{"formula": "rhombohedral lithium azide", "sg": "R3̄m", "case": "C replacing N (C_{N}) (1-fold site), 1 in 24", "xc": "rSCAN", "net spin moment of the cell [μB]": 1, "largest spin moment on one atom [μB]": 0.394}